DFT results

WMoSe2Te2 (space group Imm2), +3% uniaxial strain along [001] by PBE+D3(BJ) -> electron effective mass m* 0.56 mₑ